Relaxed structures from a DFT study of these cases:
- an O vacancy with added N near the interface of amorphous HfO2 on amorphous Al2O3
- an O vacancy near the interface of amorphous HfO2 on amorphous Al2O3

They can include metastable forms and reference structures, such as a clean host or a free molecule. Learned potentials proposed many of the starting structures, and made any amorphous part.

A periodic cell (Al52Hf40NO157, charge +3), relaxed in r2SCAN:
250
Lattice="11 0 0 0 11 0 0 0 23.3476" pbc="T T T"
Al 3.447 7.171 0.007
O 0.776 4.559 0.153
Hf 0.052 6.599 0.224
Hf 1.212 9.573 0.414
O 2.458 0.219 0.532
Hf 4.724 2.322 0.463
O 9.7 3.115 0.547
O 3.806 5.483 0.583
O 6.991 7.289 0.618
Hf 8.206 1.855 0.831
Hf 4.52 10.027 1.014
O 9.909 8.134 1.201
Hf 8.031 8.947 1.166
O 1.513 7.685 1.401
O 4.413 7.82 1.402
O 7.565 5.064 1.544
O 8.489 10.954 1.48
O 1.005 1.96 1.668
Hf 5.506 5.848 1.801
O 4.462 1.155 2.044
O 5.144 3.772 1.953
O 6.226 9.803 2.026
Hf 0.151 3.795 2.124
O 10.346 5.727 2.079
O 0.733 9.947 2.366
O 3.331 9.921 2.622
Hf 2.37 0.767 2.741
O 7.204 1.809 2.714
Hf 10.928 8.082 3.026
O 1.746 4.321 3.082
Hf 3.088 7.949 3.173
O 8.401 9.051 3.23
Hf 8.522 5.323 3.3
O 6.723 6.568 3.437
O 9.587 3.526 3.459
O 4.17 6.284 3.512
Hf 7.352 10.88 3.458
Hf 5.309 2.628 3.652
O 1.465 6.979 3.857
O 3.496 1.815 4.146
O 7.063 3.999 4.217
O 9.592 6.972 4.173
O 9.056 0.517 4.345
O 1.313 0.886 4.421
O 4.48 4.171 4.612
Hf 2.611 5.14 4.627
Hf 8.412 2.469 4.8
Hf 7.685 7.947 4.797
O 10.969 8.976 4.903
O 3.392 8.566 5.003
O 6.488 1.509 5.09
Hf 5.764 5.615 5.274
O 6.843 9.846 5.297
Hf 10.832 10.939 5.258
O 7.905 5.959 5.491
O 1.931 3.533 5.688
O 5.897 7.597 5.841
O 10.328 1.957 5.978
O 4.233 0.19 6.058
Hf 2.666 1.576 6.066
O 10.229 5.016 6.114
Hf 10.662 7.155 6.126
O 1.476 6.04 6.25
Hf 4.712 9.233 6.25
O 8.82 8.357 6.399
O 3.969 5.736 6.638
O 8.249 3.107 6.693
O 1.422 10.961 6.75
O 4.325 2.757 6.808
O 6.416 4.89 7.053
Hf 5.653 1.276 7.198
Hf 0.78 4.176 7.171
Hf 8.454 5.037 7.208
O 9.901 10.587 7.167
Hf 7.877 9.874 7.338
O 0.96 8.181 7.442
O 7.759 0.857 7.589
Hf 9.549 1.715 7.734
Hf 2.643 6.881 7.827
O 5.868 10.2 7.837
O 1.443 2.346 7.887
O 9.747 6.617 7.962
O 3.739 8.682 8.001
Hf 4.909 4.267 8.142
Hf 0.617 9.987 8.269
O 3.799 0.862 8.545
O 9.945 3.652 8.553
O 1.771 5.195 8.61
O 5.976 2.542 8.81
O 8.314 9.267 9.209
O 10.571 0.732 9.343
O 7.934 5.559 9.259
O 4.236 5.955 9.281
O 3.618 3.351 9.499
Hf 4.29 10.188 9.511
Hf 2.24 1.77 9.667
Hf 9.356 7.512 9.736
O 1.984 10.458 9.731
N 6.694 5 9.893
O 10.965 8.681 9.914
O 5.762 8.642 10.038
O 2.334 7.228 10.14
Hf 9.296 4.2 10.36
O 5.821 0.194 10.479
Hf 2.761 4.953 10.486
O 1.343 3.588 10.576
O 7.306 3.889 10.649
Hf 5.432 2.349 10.8
Hf 4.486 7.376 10.79
O 10.181 5.928 10.895
Hf 7.209 9.769 10.971
O 3.628 1.407 11.216
Hf 10.273 0.613 11.325
Hf 1.507 8.87 11.298
O 3.57 9.146 11.254
O 8.25 7.864 11.375
O 9.991 2.774 11.546
O 8.279 0.435 11.598
O 1.156 1.369 11.651
O 4.578 4.051 11.665
Al 0.745 3.131 12.151
O 3.324 6.089 12.228
O 5.827 6.741 12.223
O 10.942 9.969 12.209
O 6.418 2.097 12.603
Al 10.575 6.147 12.631
Al 2.706 1.207 12.744
O 0.915 7.372 12.744
Al 5.055 5.263 12.84
Al 7.379 7.371 12.882
O 6.943 9.208 12.929
O 0.482 4.695 13.029
Al 8.078 1.442 13.17
O 8.851 6.055 13.287
O 2.084 10.5 13.306
O 2.085 2.868 13.371
O 9.903 0.905 13.528
Al 2.417 6.784 13.62
O 4.2 0.712 13.689
O 6.446 4.554 13.88
Al 0.333 10.7 13.949
Al 5.62 1.607 14.125
O 8.68 2.936 14.06
O 3.385 8.199 14.081
Al 8.171 4.608 14.169
Al 3.567 10.064 14.31
O 7.054 0.562 14.45
O 4.452 5.752 14.508
Al 6.827 9.803 14.592
Al 1.473 4.061 14.673
O 6.769 7.315 14.698
Al 10.188 2.164 14.915
O 0.792 1.185 15.029
O 1.911 5.832 15.043
Al 4.862 7.565 14.987
O 5.174 9.481 15.151
O 10.718 9.661 15.222
Al 5.416 4.521 15.343
O 10.8 3.832 15.386
O 5.26 2.728 15.512
O 8.128 9.252 15.663
O 3.108 10.85 15.848
O 8.357 5.181 15.857
Al 8.12 7.426 15.944
O 2.392 3.216 15.997
Al 2.176 1.366 16.091
O 9.902 7.106 16.133
O 9.476 1.264 16.247
Al 9.243 10.455 16.405
Al 10.207 5.211 16.462
Al 10.997 8.479 16.515
O 4.281 7.299 16.639
Al 2.253 6.287 16.809
O 5.847 4.924 17.004
O 1.592 7.962 17.147
Al 4.266 10.358 17.14
Al 5.513 2.348 17.302
O 0.678 5.582 17.371
O 7.229 2.889 17.482
Al 7.628 4.724 17.459
O 7.324 7.159 17.517
O 5.356 0.671 17.589
Al 8.501 1.691 17.628
O 10.308 9.725 17.646
O 8.004 0.014 17.692
O 2.506 1.572 17.79
Al 2.53 3.409 17.802
Al 5.563 7.591 17.813
O 3.164 5.195 17.898
O 9.542 4.435 17.975
O 5.459 9.302 17.988
O 2.896 10.106 18.283
O 4.376 3.179 18.462
Al 4.851 4.985 18.532
Al 2.068 8.671 18.719
Al 6.739 10.334 18.689
O 1.145 3.587 18.942
Al 0.146 5.096 19.06
O 9.176 2.07 19.183
O 7.615 5.183 19.192
O 5.284 6.6 19.212
Al 2.635 0.551 19.328
Al 7.976 7.043 19.333
Al 10.656 10.409 19.257
O 9.7 6.963 19.526
O 7.522 8.898 19.521
O 0.806 0.685 19.565
Al 8.813 3.861 19.647
O 0.648 9.028 19.697
O 1.079 6.297 20.041
O 3.028 7.959 19.991
O 6.686 0.458 20.156
Al 0.932 2.364 20.209
O 2.692 2.043 20.346
O 5.322 4.451 20.31
O 9.421 10.754 20.433
Al 3.93 3.243 20.473
Al 10.966 7.62 20.499
Al 8.276 1.274 20.571
O 10.278 4.251 20.57
O 3.754 10.697 20.606
Al 2.661 6.366 20.84
O 7.825 3.042 20.884
Al 5.731 6.114 20.999
O 7.269 7.029 21.09
O 2.954 4.597 21.178
Al 3.952 8.943 21.182
Al 5.28 0.34 21.317
Al 7.215 8.786 21.255
O 5.038 2.279 21.496
O 5.625 9.416 21.609
Al 6.386 3.504 21.679
O 4.344 7.003 21.737
O 0.471 2.45 21.936
O 0.058 8.165 22.209
Al 9.547 10.614 22.184
O 8.528 1.038 22.344
Al 10.383 3.897 22.379
O 6.375 5.116 22.437
O 1.984 6.454 22.535
O 8.356 9.327 22.501
O 9.456 5.58 22.728
O 3.132 8.965 22.869
O 0.094 10.982 22.916
Al 2.535 4.611 22.961
O 5.238 0.419 23.102
Al 1.366 1.59 23.272
O 6.661 2.742 23.334
O 2.85 2.85 23.273
Al 7.777 5.837 23.256

A periodic cell (Al52Hf40NO157, charge +2, net moment 1 μB), relaxed in r2SCAN:
250
Lattice="11 0 0 0 11 0 0 0 23.3476" pbc="T T T"
Al 3.327 7.177 0.062
O 0.778 4.522 0.155
Hf 0.079 6.565 0.241
Hf 1.217 9.505 0.366
Hf 4.724 2.301 0.461
O 9.697 3.095 0.523
O 2.449 0.173 0.565
O 3.776 5.469 0.568
O 7.147 7.297 0.601
Hf 8.2 1.854 0.834
Hf 4.543 10.011 1.007
Hf 8.114 8.959 1.123
O 1.765 7.613 1.205
O 10.104 8.252 1.16
O 4.446 7.841 1.365
O 8.612 10.994 1.486
O 7.511 5.023 1.594
O 0.993 1.942 1.677
Hf 5.404 5.821 1.842
O 6.34 9.826 1.828
O 4.456 1.147 2.025
O 5.103 3.761 1.958
O 10.24 5.688 2.038
Hf 0.088 3.775 2.139
O 0.93 9.845 2.385
O 7.112 1.792 2.67
O 3.487 9.951 2.712
Hf 2.345 0.713 2.752
O 1.703 4.411 2.972
Hf 2.967 8.016 3.115
Hf 10.751 8.245 3.143
O 8.467 9.043 3.19
Hf 8.466 5.295 3.348
O 4.001 6.314 3.393
Hf 7.375 10.893 3.379
O 9.554 3.503 3.526
O 6.631 6.504 3.492
Hf 5.277 2.625 3.676
O 1.281 7.101 3.717
O 3.454 1.822 4.113
O 9.467 6.979 4.2
O 7.08 4.006 4.331
O 1.227 0.848 4.421
O 8.948 0.541 4.495
Hf 2.576 5.178 4.535
O 4.487 4.236 4.565
Hf 7.497 7.978 4.753
O 6.387 9.78 4.795
Hf 8.379 2.507 5.009
O 3.224 8.475 5.042
O 10.828 9.107 4.97
O 6.43 1.596 5.188
Hf 10.746 0.072 5.451
O 1.855 3.534 5.498
Hf 5.747 5.598 5.47
O 7.786 6.06 5.688
O 5.761 7.595 5.871
Hf 2.576 1.618 6.041
O 4.14 0.264 6.102
O 10.275 2.054 6.135
O 10.087 5.133 6.143
O 1.381 6.089 6.077
Hf 10.523 7.213 6.13
Hf 4.634 9.303 6.092
O 8.606 8.628 6.256
O 3.852 5.682 6.588
O 1.377 0.018 6.82
O 4.237 2.787 6.774
O 8.154 3.191 6.875
Hf 0.698 4.188 6.987
Hf 5.598 1.306 7.236
O 6.291 5.02 7.369
Hf 8.388 5.121 7.436
O 0.903 8.203 7.382
O 9.864 10.658 7.413
O 7.674 0.872 7.585
Hf 7.875 9.877 7.587
Hf 2.586 6.986 7.666
O 5.84 10.186 7.726
O 1.618 2.476 7.81
O 9.532 6.923 7.884
O 3.688 8.726 7.919
Hf 9.43 1.781 8.019
Hf 4.617 4.219 8.141
O 10.148 3.803 8.357
Hf 0.618 9.972 8.361
O 1.562 5.352 8.454
O 3.856 0.925 8.674
O 5.848 2.709 8.826
O 4.08 5.971 9.232
O 10.986 0.87 9.373
O 8.337 9.284 9.375
Hf 4.282 10.129 9.499
O 3.334 3.483 9.643
O 8.349 5.409 9.554
Hf 2.109 1.713 9.651
O 2.068 10.424 9.739
O 8.893 2.234 9.941
Hf 9.38 7.387 9.862
O 10.964 8.682 9.914
O 5.741 8.584 9.993
O 2.261 7.302 10.107
Hf 9.703 4.09 10.279
Hf 2.331 5.191 10.311
O 5.807 0.137 10.491
O 0.925 3.723 10.505
Hf 5.258 2.312 10.783
Hf 4.434 7.336 10.766
O 10.487 6.012 10.935
Hf 7.184 9.744 11.072
Hf 10.109 0.974 11.287
O 3.494 1.404 11.268
O 3.586 9.109 11.263
O 5.15 4.189 11.367
Hf 1.455 9.011 11.363
O 8.289 7.851 11.475
O 1.088 1.511 11.741
O 8.287 0.258 11.808
O 10.024 3.02 12.055
O 3.319 5.954 12.134
O 10.868 10.173 12.054
Al 0.802 3.277 12.248
O 5.856 6.756 12.155
N 6.805 2.245 12.278
Al 5.171 5.231 12.734
Al 10.662 6.239 12.676
Al 2.613 1.262 12.81
O 0.961 7.505 12.812
O 5.615 2.136 12.945
Al 7.371 7.337 12.921
O 6.836 9.142 12.989
O 0.757 4.914 13.065
O 2.017 10.377 13.153
O 2.213 3.007 13.342
O 8.964 6.045 13.329
Al 8.106 1.394 13.366
O 9.844 0.898 13.629
Al 2.438 6.69 13.557
O 6.588 4.658 13.827
Al 0.263 10.706 13.814
O 3.891 0.728 13.994
O 3.408 8.124 14.029
Al 8.291 4.579 14.181
Al 3.387 9.947 14.284
O 8.611 2.872 14.375
O 4.524 5.779 14.414
O 6.956 0.525 14.474
Al 6.799 9.757 14.632
Al 5.376 1.403 14.666
Al 1.588 4.095 14.698
O 6.781 7.314 14.742
O 0.896 1.204 14.841
Al 10.251 2.173 14.933
Al 4.865 7.546 14.966
O 2.037 5.838 15.095
O 5.11 9.478 15.188
O 10.742 9.692 15.183
O 10.857 3.878 15.303
Al 5.561 4.666 15.289
O 5.24 2.974 15.512
O 8.165 9.247 15.646
O 8.406 5.25 15.865
O 2.813 10.507 15.864
Al 2.234 1.236 16.012
O 2.393 3.135 15.992
Al 8.182 7.406 15.952
O 9.982 7.122 16.118
O 9.66 1.244 16.323
Al 10.258 5.221 16.438
Al 9.316 10.447 16.355
Al 0.076 8.502 16.47
O 5.162 0.792 16.599
O 4.371 7.364 16.661
Al 2.282 6.264 16.838
Al 4.3 10.235 16.911
O 5.946 4.997 16.995
O 1.639 7.942 17.15
Al 5.51 2.402 17.185
O 7.243 2.843 17.437
Al 7.697 4.662 17.43
O 0.72 5.544 17.363
O 7.404 7.248 17.55
O 8.014 0.027 17.634
Al 8.561 1.693 17.601
O 10.345 9.711 17.626
O 2.583 1.486 17.729
Al 2.579 3.332 17.768
Al 5.651 7.681 17.83
O 9.582 4.366 17.92
O 3.232 5.152 17.873
O 5.617 9.45 17.956
O 3.076 10.052 18.276
O 4.454 3.134 18.438
Al 4.927 5.015 18.501
Al 2.151 8.665 18.698
Al 6.997 10.204 18.771
O 1.191 3.532 18.911
Al 0.208 5.059 19.045
O 7.676 5.152 19.147
O 9.187 2.075 19.171
O 5.345 6.642 19.201
Al 10.714 10.387 19.237
Al 2.711 0.5 19.285
Al 8.056 6.978 19.331
O 0.882 0.644 19.539
O 9.783 6.869 19.508
Al 8.868 3.855 19.638
O 7.716 8.844 19.59
O 0.704 9.001 19.665
O 1.174 6.266 19.965
O 3.083 7.937 19.977
O 6.72 0.461 20.069
Al 1.011 2.321 20.196
O 2.768 2.015 20.279
O 5.369 4.469 20.274
Al 3.996 3.227 20.424
O 9.47 10.793 20.397
Al 0.052 7.567 20.461
Al 8.296 1.3 20.557
O 10.334 4.242 20.551
O 3.797 10.676 20.596
Al 2.726 6.332 20.819
O 7.874 3.064 20.894
Al 5.742 6.115 21.017
O 7.308 6.97 21.062
O 3.01 4.55 21.151
Al 4.001 8.912 21.177
Al 5.319 0.324 21.281
Al 7.282 8.703 21.301
O 5.105 2.262 21.432
O 5.699 9.393 21.539
Al 6.417 3.505 21.678
O 4.35 6.989 21.754
O 0.504 2.42 21.913
O 0.103 8.102 22.168
Al 9.58 10.647 22.151
O 8.507 1.026 22.326
Al 10.412 3.881 22.365
O 6.39 5.11 22.447
O 1.967 6.367 22.455
O 8.439 9.328 22.471
O 9.472 5.549 22.725
O 3.143 8.982 22.815
Al 2.536 4.576 22.932
O 0.119 10.97 22.899
O 5.215 0.405 23.057
O 2.855 2.808 23.245
Al 1.372 1.558 23.289
O 6.656 2.735 23.324
Al 7.802 5.766 23.32

A periodic cell (Al52Hf40NO157, charge +3), relaxed in r2SCAN:
250
Lattice="11 0 0 0 11 0 0 0 23.3476" pbc="T T T"
Al 3.31 7.171 0.039
O 0.756 4.517 0.147
Hf 0.069 6.559 0.23
Hf 4.694 2.291 0.446
Hf 1.198 9.495 0.353
O 9.674 3.099 0.523
O 3.767 5.46 0.546
O 2.431 0.163 0.57
O 7.124 7.253 0.653
Hf 8.18 1.853 0.821
Hf 4.527 9.999 0.998
O 10.091 8.249 1.145
Hf 8.094 8.936 1.085
O 1.753 7.604 1.196
O 4.425 7.838 1.347
O 8.596 10.984 1.483
O 7.507 4.976 1.598
O 0.968 1.924 1.676
Hf 5.394 5.815 1.816
O 6.333 9.812 1.802
O 4.444 1.14 2.022
O 5.088 3.753 1.95
O 10.225 5.681 2.038
Hf 0.076 3.759 2.12
O 0.932 9.825 2.387
Hf 2.341 0.701 2.739
O 7.114 1.783 2.68
O 3.494 9.939 2.735
O 1.706 4.388 2.938
Hf 2.949 8.006 3.099
Hf 10.738 8.229 3.124
O 8.469 9.016 3.164
Hf 8.47 5.276 3.331
Hf 7.396 10.873 3.337
O 3.99 6.304 3.356
O 9.562 3.493 3.539
O 6.631 6.472 3.502
Hf 5.276 2.615 3.653
O 1.27 7.083 3.691
O 3.449 1.825 4.101
O 9.465 6.964 4.206
O 7.088 3.995 4.347
O 1.235 0.831 4.425
O 8.946 0.525 4.499
O 4.497 4.232 4.544
Hf 2.581 5.159 4.485
Hf 7.5 7.958 4.73
O 6.375 9.754 4.74
Hf 8.383 2.494 5.011
O 10.828 9.091 4.965
O 3.211 8.39 5.073
O 6.435 1.596 5.208
Hf 10.748 0.055 5.439
O 1.86 3.524 5.482
Hf 5.772 5.574 5.46
O 7.804 6.055 5.716
O 5.77 7.574 5.859
Hf 2.589 1.605 6.017
O 1.385 6.081 6.031
Hf 4.657 9.293 6.017
O 4.156 0.25 6.057
O 10.277 2.032 6.147
Hf 10.496 7.221 6.131
O 10.094 5.146 6.188
O 8.606 8.624 6.241
O 3.872 5.65 6.571
O 1.383 0.012 6.826
O 4.267 2.779 6.761
O 8.172 3.183 6.891
Hf 0.72 4.196 6.967
Hf 5.624 1.291 7.188
O 6.313 5.015 7.388
O 0.901 8.19 7.368
O 9.871 10.636 7.41
Hf 8.398 5.113 7.46
Hf 2.61 6.983 7.545
O 7.687 0.85 7.605
Hf 7.893 9.855 7.589
O 5.853 10.156 7.669
O 1.646 2.487 7.794
O 9.515 6.954 7.926
O 3.702 8.713 7.887
Hf 9.442 1.771 8.021
Hf 4.644 4.199 8.126
Hf 0.622 9.955 8.347
O 10.191 3.776 8.362
O 1.581 5.396 8.427
O 3.851 0.898 8.587
O 5.877 2.683 8.843
O 4.11 5.972 9.218
O 10.991 0.857 9.364
O 8.372 9.282 9.396
Hf 4.29 10.107 9.393
Hf 2.176 1.709 9.583
O 3.375 3.503 9.628
O 8.424 5.388 9.605
O 2.096 10.408 9.706
Hf 9.382 7.384 9.892
O 10.988 8.653 9.942
O 8.907 2.251 9.979
O 5.772 8.586 9.965
O 2.288 7.305 10.175
O 5.872 0.144 10.344
Hf 9.791 4.05 10.283
Hf 2.375 5.187 10.262
O 0.985 3.705 10.467
Hf 4.426 7.357 10.722
Hf 5.432 2.234 10.798
O 10.506 6.018 11.014
Hf 7.17 9.785 11.018
O 3.639 1.434 11.188
O 3.637 9.16 11.221
Hf 10.184 0.944 11.298
Hf 1.531 9.011 11.344
O 5.253 4.045 11.481
O 8.158 7.845 11.473
O 1.229 1.444 11.635
O 8.297 0.296 11.748
O 10.184 2.972 12.066
O 3.432 5.914 12.082
O 5.82 6.758 12.143
O 10.949 10.155 12.078
Al 0.974 3.166 12.2
O 6.466 1.976 12.623
Al 0.1 6.17 12.635
Al 2.754 1.158 12.714
Al 5.156 5.228 12.711
O 1.215 7.49 12.832
Al 7.125 7.579 12.944
O 1.086 4.807 12.961
O 6.725 9.31 13.003
O 2.101 10.43 13.223
Al 8.057 1.295 13.292
O 2.304 2.82 13.394
N 9.375 5.809 13.417
O 8.935 6.991 13.427
O 4.244 0.61 13.641
O 9.852 0.845 13.589
Al 2.694 6.65 13.612
O 6.519 4.634 13.879
Al 0.308 10.697 13.853
O 3.55 8.174 14.015
Al 5.606 1.569 14.129
Al 8.188 4.414 14.249
O 8.575 2.766 14.267
Al 3.562 10.023 14.282
O 4.444 5.743 14.387
O 7.008 0.543 14.596
Al 1.62 4.077 14.669
O 6.689 7.368 14.748
Al 6.765 9.815 14.72
O 0.839 1.204 14.912
Al 10.226 2.136 14.883
O 2.022 5.845 15.088
Al 4.872 7.576 15.061
O 10.828 3.899 15.195
O 10.757 9.664 15.183
Al 5.407 4.543 15.294
O 5.132 9.499 15.341
O 5.232 2.759 15.441
O 8.159 9.241 15.646
O 8.377 5.222 15.818
O 3.06 10.823 15.792
O 2.393 3.199 16.013
Al 8.13 7.441 15.973
Al 2.171 1.343 16.058
O 9.92 7.109 16.125
O 9.618 1.26 16.297
Al 10.242 5.212 16.423
Al 9.3 10.458 16.377
Al 0.037 8.479 16.479
O 4.275 7.246 16.672
Al 2.289 6.273 16.843
O 5.86 4.921 16.955
O 1.605 7.939 17.139
Al 4.299 10.312 17.051
Al 5.522 2.334 17.232
O 0.702 5.539 17.338
O 7.243 2.871 17.381
Al 7.649 4.689 17.418
O 5.355 0.659 17.455
O 7.317 7.162 17.516
O 8.021 0.01 17.633
Al 8.526 1.688 17.589
O 10.337 9.705 17.62
O 2.518 1.545 17.756
Al 2.548 3.374 17.815
O 9.547 4.397 17.899
O 3.183 5.156 17.921
Al 5.558 7.589 17.853
O 5.476 9.298 18.024
O 2.921 10.077 18.218
O 4.423 3.151 18.432
Al 4.887 4.957 18.524
Al 2.084 8.662 18.702
Al 6.794 10.308 18.671
O 1.137 3.547 18.921
Al 0.161 5.07 19.036
O 7.627 5.153 19.138
O 9.143 2.083 19.159
O 5.286 6.569 19.215
Al 10.673 10.39 19.238
Al 2.668 0.515 19.28
Al 8 7.015 19.316
O 0.836 0.653 19.537
O 9.728 6.902 19.488
O 7.609 8.899 19.489
Al 8.821 3.857 19.633
O 0.656 9.004 19.68
O 3.056 7.938 19.949
O 1.125 6.28 19.954
O 6.695 0.456 20.107
Al 0.967 2.322 20.195
O 2.725 2.018 20.291
O 5.353 4.435 20.308
Al 3.964 3.213 20.446
O 9.441 10.793 20.402
O 10.284 4.26 20.542
Al 10.997 7.571 20.462
Al 8.266 1.287 20.553
O 3.769 10.668 20.552
Al 2.692 6.33 20.796
O 7.849 3.057 20.901
Al 5.723 6.11 21.023
O 7.257 7.023 21.026
O 2.974 4.55 21.135
Al 7.241 8.772 21.21
Al 3.97 8.91 21.157
Al 5.281 0.32 21.276
O 5.064 2.252 21.457
O 5.651 9.401 21.553
Al 6.389 3.501 21.677
O 4.318 6.986 21.737
O 0.463 2.422 21.911
Al 9.558 10.643 22.149
O 0.078 8.099 22.168
O 8.493 1.026 22.33
Al 10.38 3.882 22.353
O 6.395 5.117 22.444
O 1.942 6.361 22.442
O 8.398 9.322 22.441
O 9.455 5.552 22.723
O 3.11 8.979 22.798
Al 2.512 4.572 22.918
O 0.101 10.967 22.896
O 5.177 0.398 23.055
O 2.821 2.802 23.239
Al 1.34 1.547 23.28
O 6.629 2.732 23.326
Al 7.798 5.742 23.34
